Computed values

1. amorphous SiO2 film surface with an areal OH density of 4.1/nm², tricarbonyl(trimethylenemethane)ruthenium adsorbed on a full inhibitor layer of (3-aminopropyl)triethoxysilane (bound by APTES + H* → SiC7H18NO2* + C2H6O; 1.4 per nm²), surface cell area 1.45 nm²: HSE06-D3(BJ)//r2SCAN+rVV10 (remark: not checked against measurements; one patch of a glass that a learned potential made; the slab has a lower form) ΔE_ads for the molecularly adsorbed state (negative = stable) -0.64 eV